First-principles data

free-standing h-BN monolayer with one N vacancy and one S atom on its surface, the relaxed defect's two sides differ, and one is called the upper; transition-state theory on RPBE-D3(0) on r2SCAN+rVV10 geometries (remark: not checked against measurements; only between two bound sites, not for getting free; leaving the opening costs more; rough, by a factor of ten or more; no tunnelling); log10 of the rate of crossing the barrier through the sheet in s⁻¹ (from where it lands from above, 25 °C): -23.4; log10 of the rate of crossing the barrier through the sheet in s⁻¹ (from where it lands from above, 400 °C): -3.4
one Xe atom on free-standing monolayer h-BN with a six-atom hole (one ring) whose 6 rim atoms each carry one H; transition-state theory on rev-vdW-DF2 on r2SCAN+rVV10 geometries (remark: not checked against measurements; rough, by a factor of ten or more; no tunnelling); log10 of the permeation rate per pore in s⁻¹ from the gas at 1 bar and 25 °C: -39.2; log10 of the permeation rate per pore in s⁻¹ from the gas at 1 bar and 400 °C: -14.1
one HF molecule on free-standing graphene with a divacancy whose 4 rim atoms are replaced by O; transition-state theory on HSE06-D3(BJ) on r2SCAN+rVV10 geometries (remark: not checked against measurements; rough, by a factor of ten or more; no tunnelling); log10 of the permeation rate per pore in s⁻¹ from the gas at 1 bar and 25 °C: -51.2; log10 of the permeation rate per pore in s⁻¹ from the gas at 1 bar and 400 °C: -20.1
one He atom on free-standing graphene with a ten-atom hole (two fused rings) whose 8 rim atoms each carry one H; transition-state theory on r2SCAN+rVV10 (remark: not checked against measurements; rough, by a factor of ten or more; no tunnelling); log10 of the permeation rate per pore in s⁻¹ from the gas at 1 bar and 25 °C: 6.0; log10 of the pre-exponential factor in s⁻¹ for permeation per pore from the gas at 1 bar and 25 °C: 7.4; log10 of the permeation rate per pore in s⁻¹ from the gas at 1 bar and 400 °C: 7.0; log10 of the pre-exponential factor in s⁻¹ for permeation per pore from the gas at 1 bar and 400 °C: 7.6
single Ne atom on freestanding pristine hexagonal 2L-SiO2; transition-state theory on rev-vdW-DF2 on r2SCAN+rVV10 geometries (remark: not checked against measurements; rough, by a factor of ten or more; no tunnelling); log10 of the permeation rate per pore in s⁻¹ from the gas at 1 bar and 25 °C: 1.9; log10 of the permeation rate per pore in s⁻¹ from the gas at 1 bar and 400 °C: 4.5
one CO2 molecule on free-standing monolayer h-BN with a ten-atom hole (two fused rings) whose 8 rim atoms each carry one H, the relaxed defect's two sides differ, and one is called the upper; transition-state theory on HSE06-D3(BJ) on r2SCAN+rVV10 geometries (remark: not checked against measurements; rough, by a factor of ten or more; no tunnelling); log10 of the permeation rate per pore in s⁻¹ from the gas at 1 bar and 25 °C: 2.1; log10 of the permeation rate per pore in s⁻¹ from the gas at 1 bar and 400 °C: 4.3
one Ne atom on free-standing monolayer 1H-MoS2 with one Mo vacancy; transition-state theory on r2SCAN+rVV10 (remark: not checked against measurements; rough, by a factor of ten or more; no tunnelling); log10 of the permeation rate per pore in s⁻¹ from the gas at 1 bar and 25 °C: -34.3; log10 of the pre-exponential factor in s⁻¹ for permeation per pore from the gas at 1 bar and 25 °C: 5.8; log10 of the permeation rate per pore in s⁻¹ from the gas at 1 bar and 400 °C: -11.7; log10 of the pre-exponential factor in s⁻¹ for permeation per pore from the gas at 1 bar and 400 °C: 6.0
one selenium atom on suspended monolayer 1H-WS2 with a single top-side sulfur vacancy; transition-state theory on rev-vdW-DF2 on r2SCAN+rVV10 geometries (remark: not checked against measurements; bonds of the sheet break open; the guest pulls one of the sheet's atoms from its place; the atom probably desorbs more easily than it passes; rough, by a factor of ten or more; no tunnelling); log10 of the rate of crossing the barrier through the sheet in s⁻¹ (from where it lands from above, 25 °C): -125.0; log10 of the rate of crossing the barrier through the sheet in s⁻¹ (from where it lands from above, 400 °C): -48.4
single Se atom on freestanding pristine hexagonal 2L-SiO2; transition-state theory on HSE06-D3(BJ) on r2SCAN+rVV10 geometries (remark: not checked against measurements; the atom probably desorbs more easily than it passes; rough, by a factor of ten or more; no tunnelling); base-10 logarithm of the through-sheet barrier-crossing rate in s⁻¹ (from the landing position, 25 °C): -8.1; base-10 logarithm of the through-sheet barrier-crossing rate in s⁻¹ (from the landing position, 400 °C): 2.7
system of one Ar atom and an unsupported graphene layer with one vacant C site; transition-state theory on RPBE-D3(0) on r2SCAN+rVV10 geometries (remark: not checked against measurements; rough, by a factor of ten or more; no tunnelling); log10 of the permeation rate per pore in s⁻¹ from the gas at 1 bar and 25 °C: -149.4; log10 of the permeation rate per pore in s⁻¹ from the gas at 1 bar and 400 °C: -62.9
one Kr atom on free-standing monolayer h-BN with a ten-atom hole (two fused rings) whose 8 rim atoms each carry one H, the relaxed defect's two sides differ, and one is called the upper; transition-state theory on RPBE-D3(0) on r2SCAN+rVV10 geometries (remark: not checked against measurements; rough, by a factor of ten or more; no tunnelling); log10 of the permeation rate per pore in s⁻¹ from the gas at 1 bar and 25 °C: 4.3; log10 of the permeation rate per pore in s⁻¹ from the gas at 1 bar and 400 °C: 5.4
one He atom on free-standing monolayer h-BN with a triangular nine-atom hole (six B and three N) whose 9 rim atoms each carry one H; transition-state theory on RPBE-D3(0) on r2SCAN+rVV10 geometries (remark: not checked against measurements; rough, by a factor of ten or more; no tunnelling); log10 of the permeation rate per pore in s⁻¹ from the gas at 1 bar and 25 °C: 8.5; log10 of the permeation rate per pore in s⁻¹ from the gas at 1 bar and 400 °C: 8.3
free-standing h-BN monolayer with one B vacancy and one Ne atom on its surface; transition-state theory on rev-vdW-DF2 on r2SCAN+rVV10 geometries (remark: not checked against measurements; rough, by a factor of ten or more; no tunnelling); log10 of the permeation rate per pore in s⁻¹ from the gas at 1 bar and 25 °C: -47.0; log10 of the permeation rate per pore in s⁻¹ from the gas at 1 bar and 400 °C: -17.5
one Ar atom on free-standing pristine hexagonal bilayer SiO2; transition-state theory on HSE06-D3(BJ) on r2SCAN+rVV10 geometries (remark: not checked against measurements; rough, by a factor of ten or more; no tunnelling); log10 of the permeation rate per pore in s⁻¹ from the gas at 1 bar and 25 °C: -14.7; log10 of the permeation rate per pore in s⁻¹ from the gas at 1 bar and 400 °C: -3.2
one F atom + pristine 1L-WS2 (1H phase, no substrate); transition-state theory on HSE06-D3(BJ) on r2SCAN+rVV10 geometries (remark: not checked against measurements; the atom probably desorbs more easily than it passes; rough, by a factor of ten or more; no tunnelling); base-10 logarithm of the through-sheet barrier-crossing rate in s⁻¹ (from the landing position, 25 °C): -49.8; base-10 logarithm of the through-sheet barrier-crossing rate in s⁻¹ (from the landing position, 400 °C): -15.7
one Ar atom on free-standing monolayer h-BN with a six-atom hole (one ring) whose 6 rim atoms each carry one H; transition-state theory on rev-vdW-DF2 on r2SCAN+rVV10 geometries (remark: not checked against measurements; rough, by a factor of ten or more; no tunnelling); log10 of the permeation rate per pore in s⁻¹ from the gas at 1 bar and 25 °C: -20.4; log10 of the permeation rate per pore in s⁻¹ from the gas at 1 bar and 400 °C: -5.6
one H atom on free-standing graphene with a single C vacancy; transition-state theory on r2SCAN+rVV10 (remark: not checked against measurements; only between two bound sites, not for getting free; leaving the opening costs more; rough, by a factor of ten or more; no tunnelling); base-10 logarithm of the through-sheet barrier-crossing rate in s⁻¹ (from the landing position, 25 °C): 4.2; log10 of the prefactor for crossing the barrier through the sheet in s⁻¹ (from where it lands, 25 °C): 13.2; base-10 logarithm of the through-sheet barrier-crossing rate in s⁻¹ (from the landing position, 400 °C): 9.3; log10 of the prefactor for crossing the barrier through the sheet in s⁻¹ (from where it lands, 400 °C): 13.2
single Se atom on freestanding pristine 1L h-BN; transition-state theory on HSE06-D3(BJ) on r2SCAN+rVV10 geometries (remark: not checked against measurements; bonds of the sheet break open; the atom probably desorbs more easily than it passes; rough, by a factor of ten or more; no tunnelling); base-10 logarithm of the through-sheet barrier-crossing rate in s⁻¹ (from the landing position, 25 °C): -125.5; base-10 logarithm of the through-sheet barrier-crossing rate in s⁻¹ (from the landing position, 400 °C): -49.1
one He atom + pristine 1L-WS2 (1H phase, no substrate); transition-state theory on HSE06-D3(BJ) on r2SCAN+rVV10 geometries (remark: not checked against measurements; rough, by a factor of ten or more; no tunnelling); log10 of the permeation rate per pore in s⁻¹ from the gas at 1 bar and 25 °C: -95.5; log10 of the permeation rate per pore in s⁻¹ from the gas at 1 bar and 400 °C: -38.7
one Xe atom on freestanding O-doped porous graphene (one C₆ ring removed, O substituting for the 6 rim atoms); transition-state theory on r2SCAN+rVV10 (remark: not checked against measurements; rough, by a factor of ten or more; no tunnelling); log10 of the permeation rate per pore in s⁻¹ from the gas at 1 bar and 25 °C: -19.0; log10 of the pre-exponential factor in s⁻¹ for permeation per pore from the gas at 1 bar and 25 °C: 5.3; log10 of the permeation rate per pore in s⁻¹ from the gas at 1 bar and 400 °C: -5.2; log10 of the pre-exponential factor in s⁻¹ for permeation per pore from the gas at 1 bar and 400 °C: 5.5
one Ar atom + pristine 1L-MoS2 (1H phase, no substrate); transition-state theory on RPBE-D3(0) on r2SCAN+rVV10 geometries (remark: not checked against measurements; rough, by a factor of ten or more; no tunnelling); log10 of the permeation rate per pore in s⁻¹ from the gas at 1 bar and 25 °C: -222.8; log10 of the permeation rate per pore in s⁻¹ from the gas at 1 bar and 400 °C: -95.7
single Xe atom on freestanding pristine hexagonal 2L-SiO2; transition-state theory on r2SCAN+rVV10 (remark: not checked against measurements; rough, by a factor of ten or more; no tunnelling); log10 of the permeation rate per pore in s⁻¹ from the gas at 1 bar and 25 °C: -47.8; log10 of the pre-exponential factor in s⁻¹ for permeation per pore from the gas at 1 bar and 25 °C: 5.1; log10 of the permeation rate per pore in s⁻¹ from the gas at 1 bar and 400 °C: -18.1; log10 of the pre-exponential factor in s⁻¹ for permeation per pore from the gas at 1 bar and 400 °C: 5.3
one H2 molecule on free-standing pristine hexagonal bilayer SiO2; transition-state theory on r2SCAN+rVV10 (remark: not checked against measurements; rough, by a factor of ten or more; no tunnelling); log10 of the permeation rate per pore in s⁻¹ from the gas at 1 bar and 25 °C: 4.4; log10 of the pre-exponential factor in s⁻¹ for permeation per pore from the gas at 1 bar and 25 °C: 7.2; log10 of the permeation rate per pore in s⁻¹ from the gas at 1 bar and 400 °C: 6.7; log10 of the pre-exponential factor in s⁻¹ for permeation per pore from the gas at 1 bar and 400 °C: 8.0